crystal	system	functional	remark	O 1s initial-state shift vs. the substrate line [eV]
hydroxylated h-La2O3(0001) with 10.0 OH nm⁻²	surface O atom (bonded to 3 La, and to W of the adsorbate; 0.7 Å below the adsorbate-free surface's top heavy atom) beside the adsorbed product of the step O-H* + WF6 → O-WF5* + HF, adsorbed at an areal density of 0.83/nm²	r2SCAN ΔSCF on r2SCAN+rVV10 geometries	its lab check passed, but had no case like this; one of several forms of this termination; the surface is metastable, as it has a lower form; the substrate's O line converged slowly; the product may have lower forms	1.50
aminated monoclinic HfO2(001) (bridging NH2: 3.8 nm⁻², bridging OH: 3.8 nm⁻²)	O atom (bonded to C) of intact adsorbed CO, adsorbed at an areal density of 0.95/nm²	r2SCAN ΔSCF on r2SCAN+rVV10 geometries	its lab check passed, but had no case like this; the surface is metastable, as it has a lower form	3.93
amorphous SiO2 with a surface OH density of 4.1 nm⁻²	O atom (in C2H5OSb; bonded to C and Sb) of the adsorbed product of the step O-H* + O-Sb(OEt)2* → (O)2Sb(OEt)* + EtOH (earlier: Sb(OEt)3 binds at O-H and loses OEt as EtOH), adsorbed at an areal density of 0.69/nm²	r2SCAN ΔSCF on r2SCAN+rVV10 geometries	its lab check passed, but had no case like this; one small patch, and a learned potential made the glass; the surface is metastable, as it has a lower form; the product may have lower forms	-0.59